First-principles data

[r²SCAN] Ni2ZnGe (Fm-3m): volume-normalized absorption cross section of a small nanosphere in water (400–700 nm) = 20 μm²/μm³, volume-normalized absorption cross section of a small nanosphere in water (700–1350 nm) = 11 μm²/μm³
[r²SCAN] Y4PtTeS2 (P2/m): volume-normalized absorption cross section of a small nanosphere in water (400–700 nm) = 19 μm²/μm³, volume-normalized absorption cross section of a small nanosphere in water (700–1350 nm) = 13 μm²/μm³
[r²SCAN] TiTaMn2 (Fm-3m): volume-normalized absorption cross section of a small nanosphere in water (400–700 nm) = 7.1 μm²/μm³, volume-normalized absorption cross section of a small nanosphere in water (700–1350 nm) = 5.6 μm²/μm³
[r²SCAN] TiPdCuSn (F-43m): volume-normalized absorption cross section of a small nanosphere in water (400–700 nm) = 10 μm²/μm³, volume-normalized absorption cross section of a small nanosphere in water (700–1350 nm) = 6.1 μm²/μm³
[r²SCAN] Y2CrGaC (P4/mmm): volume-normalized absorption cross section of a small nanosphere in water (400–700 nm) = 15 μm²/μm³, volume-normalized absorption cross section of a small nanosphere in water (700–1350 nm) = 5.6 μm²/μm³
[r2SCAN+rVV10] Rb2Pd2Hg (R-3m): volume-normalized absorption cross section of a small nanosphere in water (400–700 nm) = 43 μm²/μm³, volume-normalized absorption cross section of a small nanosphere in water (700–1350 nm) = 17 μm²/μm³
[r²SCAN] Sr3Pd2Ga3 (Cmcm): volume-normalized absorption cross section of a small nanosphere in water (400–700 nm) = 30 μm²/μm³, volume-normalized absorption cross section of a small nanosphere in water (700–1350 nm) = 5.6 μm²/μm³
[r²SCAN] YTi2Co3 (P4/mmm): volume-normalized absorption cross section of a small nanosphere in water (400–700 nm) = 9.6 μm²/μm³, volume-normalized absorption cross section of a small nanosphere in water (700–1350 nm) = 5.2 μm²/μm³
[r²SCAN] Fe6RhSi (P4/mmm): volume-normalized absorption cross section of a small nanosphere in water (400–700 nm) = 15 μm²/μm³, volume-normalized absorption cross section of a small nanosphere in water (700–1350 nm) = 4.2 μm²/μm³
[r²SCAN] BaCaMgGa (F-43m): volume-normalized absorption cross section of a small nanosphere in water (400–700 nm) = 27 μm²/μm³, volume-normalized absorption cross section of a small nanosphere in water (700–1350 nm) = 6.1 μm²/μm³
[r²SCAN] Ba3Cu3Ga8 (Immm): volume-normalized absorption cross section of a small nanosphere in water (400–700 nm) = 13 μm²/μm³, volume-normalized absorption cross section of a small nanosphere in water (700–1350 nm) = 5.2 μm²/μm³
[r²SCAN] La2NiPt3Al4 (P-4m2): volume-normalized absorption cross section of a small nanosphere in water (400–700 nm) = 24 μm²/μm³, volume-normalized absorption cross section of a small nanosphere in water (700–1350 nm) = 6.1 μm²/μm³
[r²SCAN] AgAu3Al2 (C2/m): volume-normalized absorption cross section of a small nanosphere in water (400–700 nm) = 14 μm²/μm³, volume-normalized absorption cross section of a small nanosphere in water (700–1350 nm) = 3.6 μm²/μm³
[r²SCAN] YAg4Al2 (I4/mmm): volume-normalized absorption cross section of a small nanosphere in water (400–700 nm) = 14 μm²/μm³, volume-normalized absorption cross section of a small nanosphere in water (700–1350 nm) = 5.7 μm²/μm³
[r²SCAN] Pd4CuAl (Cmmm): volume-normalized absorption cross section of a small nanosphere in water (400–700 nm) = 21 μm²/μm³, volume-normalized absorption cross section of a small nanosphere in water (700–1350 nm) = 4.8 μm²/μm³
[r²SCAN] HfMn2Si2 (I4/mmm): volume-normalized absorption cross section of a small nanosphere in water (400–700 nm) = 16 μm²/μm³, volume-normalized absorption cross section of a small nanosphere in water (700–1350 nm) = 5.9 μm²/μm³
[r²SCAN] TaFe3 (Fm-3m): volume-normalized absorption cross section of a small nanosphere in water (400–700 nm) = 13 μm²/μm³, volume-normalized absorption cross section of a small nanosphere in water (700–1350 nm) = 5.7 μm²/μm³
[r²SCAN] GdAuIn (P-62m): volume-normalized absorption cross section of a small nanosphere in water (400–700 nm) = 16 μm²/μm³, volume-normalized absorption cross section of a small nanosphere in water (700–1350 nm) = 4.4 μm²/μm³
[r²SCAN] Mg5AgAu4 (P4/mmm): volume-normalized absorption cross section of a small nanosphere in water (400–700 nm) = 7.6 μm²/μm³, volume-normalized absorption cross section of a small nanosphere in water (700–1350 nm) = 2.2 μm²/μm³
[r²SCAN] Cu3GeSe4 (I-42m): volume-normalized absorption cross section of a small nanosphere in water (400–700 nm) = 12 μm²/μm³, volume-normalized absorption cross section of a small nanosphere in water (700–1350 nm) = 13 μm²/μm³
[r²SCAN] Nb2Zn (P4_2/mnm): volume-normalized absorption cross section of a small nanosphere in water (400–700 nm) = 13 μm²/μm³, volume-normalized absorption cross section of a small nanosphere in water (700–1350 nm) = 3.3 μm²/μm³
[r²SCAN] Ag2Zn8Al (C2/m): volume-normalized absorption cross section of a small nanosphere in water (400–700 nm) = 8.3 μm²/μm³, volume-normalized absorption cross section of a small nanosphere in water (700–1350 nm) = 1.2 μm²/μm³
[r²SCAN] La3Ru2Cu2Ge4 (Immm): volume-normalized absorption cross section of a small nanosphere in water (400–700 nm) = 15 μm²/μm³, volume-normalized absorption cross section of a small nanosphere in water (700–1350 nm) = 6.1 μm²/μm³
[r2SCAN+U] strontium nickelate (Pm-3m): volume-normalized absorption cross section of a small nanosphere in water (400–700 nm) = 39 μm²/μm³, volume-normalized absorption cross section of a small nanosphere in water (700–1350 nm) = 16 μm²/μm³
[r²SCAN] YHfRh2 (P4/mmm): volume-normalized absorption cross section of a small nanosphere in water (400–700 nm) = 19 μm²/μm³, volume-normalized absorption cross section of a small nanosphere in water (700–1350 nm) = 8.0 μm²/μm³
[r²SCAN] ZrCoB4 (Pbam): volume-normalized absorption cross section of a small nanosphere in water (400–700 nm) = 14 μm²/μm³, volume-normalized absorption cross section of a small nanosphere in water (700–1350 nm) = 5.9 μm²/μm³
[r²SCAN] Ti4Mo3Cu (Pmmm): volume-normalized absorption cross section of a small nanosphere in water (400–700 nm) = 12 μm²/μm³, volume-normalized absorption cross section of a small nanosphere in water (700–1350 nm) = 4.2 μm²/μm³
[r²SCAN] γ-TiAl (P4/mmm): volume-normalized absorption cross section of a small nanosphere in water (400–700 nm) = 16 μm²/μm³, volume-normalized absorption cross section of a small nanosphere in water (700–1350 nm) = 6.8 μm²/μm³
[r²SCAN] SrScPd2Al (I-4m2): volume-normalized absorption cross section of a small nanosphere in water (400–700 nm) = 23 μm²/μm³, volume-normalized absorption cross section of a small nanosphere in water (700–1350 nm) = 7.1 μm²/μm³
[r²SCAN] Ca2Pt3Si (R-3m): volume-normalized absorption cross section of a small nanosphere in water (400–700 nm) = 21 μm²/μm³, volume-normalized absorption cross section of a small nanosphere in water (700–1350 nm) = 4.9 μm²/μm³
[r2SCAN+rVV10] Ra4AsBr4 (C2/m): volume-normalized absorption cross section of a small nanosphere in water (400–700 nm) = 7.4 μm²/μm³, volume-normalized absorption cross section of a small nanosphere in water (700–1350 nm) = 10 μm²/μm³
[r²SCAN] YCu8Zn4 (I4/mmm): volume-normalized absorption cross section of a small nanosphere in water (400–700 nm) = 21 μm²/μm³, volume-normalized absorption cross section of a small nanosphere in water (700–1350 nm) = 2.4 μm²/μm³